First-principles data

wurtzite Zn0.67Mg0.33O doped with Al (4.17% of cation sites), charge-compensated by cation vacancies (2.08% of cation sites), stress-free, Zn29Mg16Al2O48 SQS supercell, one configuration, monodomain / LDA (remark: not checked against measurements) / elastic constant C11 205 GPa / elastic constant C12 121 GPa / elastic constant C13 106 GPa / elastic constant C33 189 GPa / elastic constant C44 41 GPa
In-Ga-Zn oxide (amorphous, 3:1:1 metal atomic ratio), O atom (bonded to 1 In and 2 Ga; 3.15 Å from the defect) at interstitial H (charge -1; as a hydroxyl; nearest metals In at 2.6 Å, In at 2.6 Å, In at 3.2 Å, Ga at 3.3 Å and Zn at 3.7 Å) / r²SCAN (remark: such values missed their lab check; a learned potential made the glass; metals trap two of the electrons, and in HSE06 such forms are almost never as stable as charge +1) / quadrupole coupling C_Q of ¹⁷O 4.63 MHz / field-gradient asymmetry η 0.62
hydroxylated m-ZrO2(-111), bridging OH coverage 4.5 nm⁻², reaction C2H5O* → C2H4 + O* + H* at a full inhibitor layer of ethanol (bound by EtOH + OH* → C2H5O* + H2O; 4.5 per nm²), surface cell area 1.33 nm² / transition-state theory on ωB97M-V//r2SCAN+rVV10 (remark: r2SCAN+rVV10 missed its lab check on layers' densities and losses) / log10 of the net rate per site in s⁻¹, ignoring competing reactions (150 °C) -7.7 / log10 of the net rate per site in s⁻¹, ignoring competing reactions (250 °C) -3.8 / log10 of the net rate per site in s⁻¹, ignoring competing reactions (350 °C) -1.1 / log10 of the net rate per site in s⁻¹, ignoring competing reactions (450 °C) 0.8
molybdenum disilicide (MoSi2), (3 2 -1) face, C11b structure, unreconstructed, vicinal to (110), lowest-energy edge termination in PBEsol at midway chemical potentials, whose least coordinated atom is Si with 5 neighbours, stoichiometric / r2SCAN+rVV10 on rescaled PBEsol geometries (remark: not checked against measurements) / surface energy 2.68 J/m²